First-principles data

Q: What does DFT-r2SCAN give for VPd3Au12 (P4/mmm)?
A: The states at the Fermi level per eV per atom of its element (V 3d) is 2.02, the states at the Fermi level per eV per atom of its element (Pd 4d) is 0.16 and the states at the Fermi level per eV per atom of its element (Au 5d) is 0.17.

Task: estimate the DFT-r2SCAN result for LaNiRhSi2 (P4/nmm).
Answer: states at the Fermi level per eV per atom of its element (La 5d) 0.55, states at the Fermi level per eV per atom of its element (La 4f) 0.051, states at the Fermi level per eV per atom of its element (Ni 3d) 0.27, states at the Fermi level per eV per atom of its element (Rh 4d) 0.25 and states at the Fermi level per eV per atom of its element (Si 3p) 0.25

Q: What does DFT-r2SCAN give for Sc3Ru2Ge3 (Cmcm)?
A: The states at the Fermi level per eV per atom of its element (Sc 3d) is 0.44, the states at the Fermi level per eV per atom of its element (Ru 4d) is 0.45, the states at the Fermi level per eV per atom of its element (Ge 4s) is 0.015 and the states at the Fermi level per eV per atom of its element (Ge 4p) is 0.16.

Task: estimate the DFT-r2SCAN result for LaPd2Ag (Pmmn).
Answer: states at the Fermi level per eV per atom of its element (La 5d) 0.72, states at the Fermi level per eV per atom of its element (La 4f) 0.047, states at the Fermi level per eV per atom of its element (Pd 4d) 0.13 and states at the Fermi level per eV per atom of its element (Ag 4d) 0.057

Q: What does DFT-r2SCAN give for Sr2MnRh3Sb4 (P-4m2)?
A: The states at the Fermi level per eV per atom of its element (Sr 4d) is 0.31, the states at the Fermi level per eV per atom of its element (Mn 3d) is 0.45, the states at the Fermi level per eV per atom of its element (Rh 4d) is 0.67, the states at the Fermi level per eV per atom of its element (Sb 5s) is 0.050 and the states at the Fermi level per eV per atom of its element (Sb 5p) is 0.39.

Q: What does DFT-r2SCAN give for SrCu3In3 (Pmmn)?
A: The states at the Fermi level per eV per atom of its element (Sr 4d) is 0.37, the states at the Fermi level per eV per atom of its element (Cu 3d) is 0.077, the states at the Fermi level per eV per atom of its element (In 5s) is 0.062 and the states at the Fermi level per eV per atom of its element (In 5p) is 0.36.

Task: estimate the DFT-r2SCAN result for SrMg5Zn2 (Immm).
Answer: states at the Fermi level per eV per atom of its element (Sr 4d) 0.88 and states at the Fermi level per eV per atom of its element (Zn 3d) 0.004

Task: estimate the r²SCAN+rVV10 result for CsZnAmTe3 (Cmcm).
Answer: states at the Fermi level per eV per atom of its element (Zn 3d) 0.006, states at the Fermi level per eV per atom of its element (Am 6d) 0.071, states at the Fermi level per eV per atom of its element (Am 5f) 1.51, states at the Fermi level per eV per atom of its element (Te 5s) 0.003 and states at the Fermi level per eV per atom of its element (Te 5p) 0.27

Task: estimate the DFT-r2SCAN result for YSc2Ni9 (R-3m).
Answer: states at the Fermi level per eV per atom of its element (Y 4d) 0.49, states at the Fermi level per eV per atom of its element (Sc 3d) 0.48 and states at the Fermi level per eV per atom of its element (Ni 3d) 0.76

Q: What does r²SCAN+rVV10 give for rock-salt cerium monoarsenide?
A: The states at the Fermi level per eV per atom of its element (Ce 5d) is 0.086, the states at the Fermi level per eV per atom of its element (Ce 4f) is 1.72, the states at the Fermi level per eV per atom of its element (As 4s) is 0.00 and the states at the Fermi level per eV per atom of its element (As 4p) is 0.020.

Q: What does DFT-r2SCAN give for Ir3In2S2 (R-3m)?
A: The states at the Fermi level per eV per atom of its element (Ir 5d) is 0.72, the states at the Fermi level per eV per atom of its element (In 5s) is 0.17, the states at the Fermi level per eV per atom of its element (In 5p) is 0.37 and the states at the Fermi level per eV per atom of its element (S 3p) is 0.18.

Q: What does r²SCAN+rVV10 give for La8As3PTe4 (R-3m)?
A: The states at the Fermi level per eV per atom of its element (La 5d) is 0.67, the states at the Fermi level per eV per atom of its element (La 4f) is 0.096, the states at the Fermi level per eV per atom of its element (As 4s) is 0.002, the states at the Fermi level per eV per atom of its element (As 4p) is 0.062, the states at the Fermi level per eV per atom of its element (P 3p) is 0.052 and the states at the Fermi level per eV per atom of its element (Te 5s) is 0.002.